Calculated properties

Crystal	System	Method	Remark	Thermochemical onset at 0 K [eV]
electron-induced dipolar dissociation of gaseous Ni(OAc)₂ into Ni(OAc)⁺ and OAc⁻	-	ωB97M-V//ωB97X-D3(BJ)	not checked against measurements; a ground state's spin is unsure	8.93
gas-phase electron–PdF₄ collision process yielding the PdF₃⁺ fragment ion, a neutral F atom and 2 free electrons	-	B2GP-PLYP-D3(BJ)//ωB97X-D3(BJ)	not checked against measurements; a ground state's spin is unsure	13.97
NH₃⁺ + BCl₃ + 2e⁻ fragmentation channel of gas-phase BCl₃(NH₃) under electron impact	-	PBE0-D3(BJ)//ωB97X-D3(BJ)	not checked against measurements	11.05
the gas-phase ion-pair formation e⁻ + SeH(NH2) → SeH⁻ + NH2⁺ + e⁻	-	ωB97M-V//ωB97X-D3(BJ)	not checked against measurements	11.36
dissociative ionization of gaseous MoBr₂(CO) into MoBr(CO) + Br⁺ + 2 e⁻ by electron impact	-	CCSD(T)//ωB97X-D3(BJ)	not checked against measurements	14.60
gas-phase dissociative ionization e⁻ + AlH3(NHMe2) → AlH3⁺ + HNMe2 + 2 e⁻	-	B2GP-PLYP-D3(BJ)//ωB97X-D3(BJ)	not checked against measurements	11.67
gas-phase ion-pair formation e⁻ + Ir(hfac)(C2H4) → Ir(hfac)⁻ + C2H4⁺ + e⁻	hfac: hexafluoroacetylacetonato	r2SCAN-D4//ωB97X-D3(BJ)	not checked against measurements	10.89
dissociative attachment process e + RuI₂ → I⁻ + RuI in the gas phase	-	CCSD(T)//ωB97X-D3(BJ)	not checked against measurements	-0.20
gas-phase dissociative ionization e⁻ + Sn(OMe) → Sn + OCH3⁺ (rearranged) + 2 e⁻	-	PBE0-D3(BJ)//ωB97X-D3(BJ)	not checked against measurements; an atom's spin-orbit lowering may be too small	10.36
gas-phase dissociative electron attachment e⁻ + SiH3(CH2SiMe3) → SiH3 + CH2SiMe3⁻	-	CCSD(T)//ωB97X-D3(BJ)	not checked against measurements	2.83
gas-phase ion-pair dissociation e⁻ + GeCl₃(NCO) → GeCl₂(NCO)⁺ + Cl⁻ + e⁻	-	ωB97M-V//ωB97X-D3(BJ)	not checked against measurements	8.59
gas-phase F⁺ formation via e⁻ + BiF → Bi + F⁺ + 2e⁻	-	B2GP-PLYP-D3(BJ)//ωB97X-D3(BJ)	not checked against measurements	21.28
production of OH⁻ plus Nb(OH)₃ by dissociative attachment of a free electron to vapor-phase Nb(OH)₄	-	r2SCAN-D4//ωB97X-D3(BJ)	not checked against measurements; a ground state's spin is unsure	3.12
gas-phase dissociative ionization e⁻ + ZrEtCl2 → ZrEtCl + Cl⁺ + 2 e⁻	-	r2SCAN-D4//ωB97X-D3(BJ)	not checked against measurements; a ground state's spin is unsure	18.39
gas-phase dissociative electron attachment e⁻ + TiCl3(OPh) → TiCl3 + OPh⁻	-	PBE0-D3(BJ)//ωB97X-D3(BJ)	not checked against measurements	1.01
gas-phase SiCl(OH)₂⁺ production via e⁻ + SiCl(OH)₃ → SiCl(OH)₂⁺ + OH + 2e⁻	-	r2SCAN-D4//ωB97X-D3(BJ)	not checked against measurements	12.78
process CdBr(g) + e⁻ → Cd⁺(g) + Br(g) + 2e⁻	-	ωB97M-V//ωB97X-D3(BJ)	not checked against measurements	10.29
gas-phase ion-pair dissociation e⁻ + MoO₃ → MoO₂⁺ + O⁻ + e⁻	-	B2GP-PLYP-D3(BJ)//ωB97X-D3(BJ)	not checked against measurements; spin-contaminated	13.35
dissociative ionization of gaseous TaFCl into TaCl + F⁺ + 2 e⁻ by electron impact	-	PBE0-D3(BJ)//ωB97X-D3(BJ)	not checked against measurements; includes a large, rough spin-orbit shift; a ground state's spin is unsure	24.15
gas-phase dissociative ionization e⁻ + SnH2(NHMe2) → SnH2⁺ (as loosely held pieces) + HNMe2 + 2 e⁻	-	r2SCAN-D4//ωB97X-D3(BJ)	not checked against measurements	8.93
production of OH⁻ plus Ta(OH) by dissociative attachment of a free electron to vapor-phase Ta(OH)₂	-	B2GP-PLYP-D3(BJ)//ωB97X-D3(BJ)	not checked against measurements; a ground state's spin is unsure; spin-contaminated	4.22
the gas-phase dissociative ionization e⁻ + Mo(OEt) → Mo + OEt⁺ (rearranged) + 2 e⁻	-	r2SCAN-D4//ωB97X-D3(BJ)	not checked against measurements	9.34
gas-phase dissociative ionization e⁻ + AlH2(OSiMe3) → AlH(OSiMe3) + H⁺ + 2 e⁻	-	PBE0-D3(BJ)//ωB97X-D3(BJ)	not checked against measurements	17.00
gas-phase dissociative ionization e⁻ + GaMe3(C2H4) → GaMe2(C2H4)⁺ + CH3 + 2 e⁻	-	ωB97M-V//ωB97X-D3(BJ)	not checked against measurements	8.61